YBi3O6 [Ia-3]; r2SCAN; volume 16.5 Å³ per atom
UGeTe4 [Cmc21]; the Hubbard-I limit (on PBEsol, with multiplets scaled as the lanthanides' are); f-ion valence in the Hubbard-I approximation 4; energy to transfer an electron from the valence band to the f shell (Hubbard-I) 0.5 eV
Co7Ge [Pmm2]; r2SCAN; total magnetic moment per atom 1.50 μB/atom
CuTiS2 [R3m]; optB86b-vdW; calculated density 4.49 g/cc; energy relative to the most stable decomposition products 60 meV atom⁻¹; density of states at the Fermi level 0.53 per eV per atom
LiTl5Ag4S10 [C2/m], neutral Ag vacancy; r2SCAN+rVV10; total magnetic moment change ΔM upon vacancy formation 0.00 Bohr magnetons
monoclinic BiS2 [P2_1/m]; r2SCAN+rVV10; volume 24.7 Å³ per atom
tetragonal TlYSe2 (110) surface [I4/mcm]; r2SCAN+rVV10 (remark: the crystal distorts in a learned potential); semilocal electron affinity χ = E_vac − EC 3.75 eV; ionization energy (IE) calculated with a semilocal XC functional 4.71 eV
CaLa3Ga4 [Pmmn]; r2SCAN+rVV10; ΔHf -0.65 eV atom⁻¹